{"compound": "orthorhombic Al12CuIr3", "space_group": "Pmm2", "system": "10 GPa", "method": "PET-OMat-S (machine-learned potential)", "volume per atom [Å³ per atom]": 14.6}